Calculated properties

Within PBEsol in Quantum ESPRESSO on r²SCAN+rVV10 geometries, a shorted capacitor of polar (Pca21) HfO2 (001) between Ni-ended NiSi2(001) electrodes (8 cation planes thick, fluorite-type NiSi2 strained to fit the film, abrupt single-domain model, polarization counted from cubic fluorite) (remark: the same calculation in HSE06 missed its lab check; the electrode is strained by up to 6.7%) is found to have a Schottky barrier for holes Φ_Bp (P toward the contact) of 1.51 eV. a shorted metal-ferroelectric-metal structure of Pca2_1 HfO2(001) with N-terminated ZrN(111) as top and bottom electrodes (8 cation planes thick, rock-salt ZrN strained to fit the film, abrupt single-domain model, polarization counted from cubic fluorite) was studied in PBEsol with a finer k-mesh on r²SCAN+rVV10 geometries (remark: the same calculation in HSE06 missed its lab check; the electrode is strained by up to 6.9%; an electrode reconstructed), where its Schottky barrier for holes Φ_Bp (P toward the contact) equals 0.78 eV. Within RPBE on r²SCAN+rVV10 geometries, a shorted metal-ferroelectric-metal structure of Pca2_1 HfO2(001) with B-terminated ZrB2(0001) as top and bottom electrodes (8 cation planes thick, AlB2-type ZrB2 strained to fit the film, abrupt single-domain model, polarization counted from cubic fluorite) (remark: the same calculation in HSE06 missed its lab check) is found to have a Schottky barrier for holes Φ_Bp (P toward the contact) of 1.40 eV.